DFT results

a free-standing (100) film of 6 cation layers cut from antipolar orthorhombic (Pbca) ZrO2, indexed on a 10.1 × 5.3 × 5.1 Å cell, at +1.5% biaxial strain, bare | r2SCAN+rVV10 (remark: not checked against measurements) | in-plane stress along the cell's 5.16 Å edge (of the equally strained bulk crystal, positive if tensile) 5.73 GPa | in-plane stress perpendicular to the cell's 5.16 Å edge (of the equally strained bulk crystal, positive if tensile) 6.16 GPa | in-plane shear stress magnitude along the cell's 5.16 Å edge (of the equally strained bulk crystal) 0.01 GPa | surface stress along the cell's 5.16 Å edge (positive if tensile) -2.77 N/m | surface stress perpendicular to the cell's 5.16 Å edge (positive if tensile) 0.00 N/m | magnitude of the shear surface stress along the cell's 5.16 Å edge 0.00 N/m